Calculated properties

monoclinic Cs2AuZnO [P21/m] | r2SCAN+rVV10 | reflectance (450 nm) 24 % | reflectance (550 nm) 22 % | reflectance (633 nm) 33 % | reflectance (650 nm) 35 %
orthorhombic Pd6Ag5Bi [Immm] | r²SCAN | reflectance (450 nm) 54 % | reflectance (550 nm) 60 % | reflectance (633 nm) 63 % | reflectance (650 nm) 63 %
orthorhombic europium monosilicide (EuSi) [Cmcm] | r²SCAN | reflectance (450 nm) 37 % | reflectance (550 nm) 39 % | reflectance (633 nm) 35 % | reflectance (650 nm) 35 %
hexagonal LaRhIn [P-62m] | r²SCAN | reflectance (450 nm) 54 % | reflectance (550 nm) 53 % | reflectance (633 nm) 51 % | reflectance (650 nm) 49 %
orthorhombic SrPd2Sb [Pnma] | r²SCAN | reflectance (450 nm) 47 % | reflectance (550 nm) 49 % | reflectance (633 nm) 47 % | reflectance (650 nm) 47 %
YRh3 [P63/mmc] | r²SCAN | reflectance (450 nm) 60 % | reflectance (550 nm) 67 % | reflectance (633 nm) 68 % | reflectance (650 nm) 68 %
hexagonal Zr5CdPb3 [P63/mcm] | r²SCAN | reflectance (450 nm) 44 % | reflectance (550 nm) 47 % | reflectance (633 nm) 51 % | reflectance (650 nm) 51 %
tetragonal Sc2PdAl8 [P4/mmm] | r²SCAN | reflectance (450 nm) 61 % | reflectance (550 nm) 58 % | reflectance (633 nm) 55 % | reflectance (650 nm) 54 %